Simulation summary

| Crystal | Space group | Case | Functional | Remark | Result |
|---|---|---|---|---|---|
| Ta | Im-3m | interstitial N, most stable site, N next to 6 Ta | r2SCAN | - | net Bader charge of nitrogen -1.78 e; N Bader volume 9.6 Å3 |
| AlN(10-10) surface with every topmost Al capped by one NH2 and every topmost N by one H | - | surface N atom (bonded to 2 H and Al, and to Si of the adsorbate; 0.1 Å above the adsorbate-free surface's top heavy atom; one of 2 alike) beside intact adsorbed SiCl4, adsorbate coverage of 1.08 per nm² | r2SCAN on r2SCAN+rVV10 geometries | - | ground-state QTAIM charge of N -1.64 e; final-state Bader charge of N, including the core-hole charge -1.47 e |
| an extra N atom in amorphous W64B20N16 | - | in one cell, at the most stable site, with nearby atoms W 2.00, W 2.05, W 2.12, W 2.13, W 2.23 Å away | r2SCAN | a learned potential made the glass | Bader effective charge of N -1.51 e; approximate partial volume of N 7.1 Å3; largest displacement of any host atom (here W) 0.33 angstrom |
| β-Si3N4 | P63/m | Hf on Si's site next to a vacancy of N, charge -1, on the N site with 3 Si at 1.73 Å | r2SCAN | the vacancy's electrons may be shared out unevenly | average partial charge from Bader analysis of 2 nitrogen atoms 3.3 Å away from the defect center -2.32 e; Bader charge on a single N atom at 3.4 Å from the defect centre -2.31 e; Bader charge on a single Si atom at 3.6 Å from the defect centre 3.08 e |
| clean TiN(100) | - | N atom (in C6H18N3Zr; bonded to 2 C and Zr) of the adsorbed product of the step Zr(NMe2)4 → Zr(NMe2)3* + NMe2*, adsorbate coverage of 0.86 per nm² | r2SCAN on r2SCAN+rVV10 geometries | the program warned about the relaxation's electronic state; the product may have lower forms; the hole is probably overscreened in this small cell | final-state Bader charge of N, including the core-hole charge -1.21 e; increase in the adsorbate's Bader electron population with the core hole (an overestimate of the charge transfer) 0.76 |
| α-gallium nitride | - | pair made of aluminum incorporated on the gallium sublattice and aluminum incorporated on the gallium sublattice, net charge 0 e | r2SCAN | - | Bader charge on a single N atom at 3.3 Å from the defect centre -1.80 e; Bader charge on a single Ga atom at 4.0 Å from the defect centre 1.61 e; average partial charge from Bader analysis of 2 gallium atoms 4.6 Å away from the defect center 1.61 e |
| θ-TaN(0001), with a full layer of NH in the places of the next N | - | N atom (in C6H18HfN3; bonded to 2 C and Hf; accepting an H bond from N; one of 3 alike) of the adsorbed product of the step N-H* + Hf(NMe2)4 → N-Hf(NMe2)3* + HNMe2, coverage 1.12 per nm² | r2SCAN on r2SCAN+rVV10 geometries | an idealized termination; the program warned about the relaxation's electronic state; the product may have lower forms | ground-state QTAIM charge of N -1.29 e; final-state Bader charge of N, including the core-hole charge -1.19 e; increase in the adsorbate's Bader electron population with the core hole (an overestimate of the charge transfer) 0.41; difference between the highest and lowest initial-state N 1s shifts of like atoms 0.14 eV |
| Si(100)-(2×1), with one NH2 and one H on each dimer, and every NH2 on the same side of the row | - | surface N atom (bonded to 2 H and Si, and to B of the adsorbate; level with the adsorbate-free surface's top heavy atom) beside intact adsorbed BF3, coverage 0.85 per nm² | r2SCAN on r2SCAN+rVV10 geometries | - | ground-state QTAIM charge of N -1.69 e; final-state Bader charge of N, including the core-hole charge -1.47 e |
| silanol-terminated SiO2 (α-cristobalite, (101) face) with 4.9 single ≡Si–OH sites per nm² | - | N atom (in C4H12N2P; bonded to 2 C and P; one of 2 alike) of the adsorbed product of the step O-H* + P(NMe2)3 → O-P(NMe2)2* + HNMe2, adsorbate coverage of 0.61 per nm² | r2SCAN on r2SCAN+rVV10 geometries | the product may have lower forms | ground-state QTAIM charge of N -1.55 e; final-state Bader charge of N, including the core-hole charge -1.32 e; increase in the adsorbate's Bader electron population with the core hole (an overestimate of the charge transfer) 0.13; difference between the highest and lowest initial-state N 1s shifts of like atoms 0.20 eV |